{"formula": "rutile TiO₂", "case": "(101) film strained 25% of the way to the lattice of IrO2, space group P21/c, the ideal rutile cell's axes", "xc": "PBEsol", "remark": "the same calculation in PBEsol on the r2SCAN+rVV10 structure missed its lab check; its symmetry isn't settled", "optical permittivity along a": 7.40, "optical permittivity along b": 7.34, "optical permittivity along c": 8.84}